Simulation summary

Q: What does DFT (r2SCAN) give for Pb2OF2 (P42/nmc)?
A: The net magnetization is 0.00 μB/atom.

Task: estimate the r²SCANh result for PbTi3O7 (P21/m).
Answer: net magnetization 0.00 μB/atom

Q: What does r²SCAN+rVV10 give for Zr2ZnAl3 (P63/mmc) (remark: the magnetic order is undecided)?
A: The net magnetization is 0.07 μB/atom.

Task: estimate the DFT (r2SCAN) result for BaPb2Bi2 (R-3m).
Answer: net magnetization 0.00 μB/atom

Q: What does DFT (r2SCAN) give for Hf3Pd4Si4 (Immm)?
A: The net magnetization is 0.00 μB/atom.

Q: What does DFT (r2SCAN) give for Ta4GaSi (I422)?
A: The net magnetization is 0.00 μB/atom.

Task: estimate the DFT (r2SCAN) result for Na4Au3Ga (I4/mcm).
Answer: net magnetization 0.00 μB/atom

Q: What does r²SCAN0 give for Tl4Ca3O9 (Cm)?
A: The net magnetization is 0.00 μB/atom.

Q: What does DFT (r2SCAN) give for Mg2HgZnS4 (I-42m)?
A: The net magnetization is 0.00 μB/atom.

Q: What does DFT (r2SCAN) give for TcCo (P4/mmm)?
A: The net magnetization is 0.71 μB/atom.

Task: estimate the DFT (r2SCAN) result for Co21B6Sb2 (Fm-3m).
Answer: net magnetization 0.86 μB/atom

Q: What does r²SCAN+rVV10 give for CsIn5S8 (C2/m)?
A: The net magnetization is 0.00 μB/atom.

Task: estimate the DFT (r2SCAN) result for Ti3WC4 (I4/mmm).
Answer: net magnetization 0.00 μB/atom

Task: estimate the r²SCANh result for Ag2ZnSiTe3S (Cm).
Answer: net magnetization 0.00 μB/atom

Q: What does r²SCAN+U give for CsTiVF6 (Imma)?
A: The net magnetization is 0.44 μB/atom.

Task: estimate the DFT (r2SCAN) result for YTiNbO6 (P21/c).
Answer: net magnetization 0.00 μB/atom

Q: What does DFT (r2SCAN) give for HfGeTe3 (Pnma)?
A: The net magnetization is 0.00 μB/atom.

Task: estimate the r²SCAN+rVV10 result for Na5AuAs2 (P63/mmc).
Answer: net magnetization 0.00 μB/atom

Q: What does r²SCANh give for Li3Ba2NbN4 (C2/c)?
A: The net magnetization is 0.00 μB/atom.

Q: What does DFT (r2SCAN) give for Lu3SbO7 (Cmcm)?
A: The net magnetization is 0.00 μB/atom.

Task: estimate the DFT (r2SCAN) result for CaMgPt (Pnma).
Answer: net magnetization 0.00 μB/atom

Task: estimate the r²SCAN+U result for CaCo2Tc2O8 (Imm2) (remark: the magnetic order is undecided).
Answer: net magnetization 0.31 μB/atom

Task: estimate the DFT (r2SCAN) result for vysotskite (PdS) (P42/m).
Answer: net magnetization 0.00 μB/atom

Q: What does DFT (r2SCAN) give for Sm2Fe15Al2N3 (R-3m) (remark: 4f moments left out)?
A: The net magnetization is 1.70 μB/atom.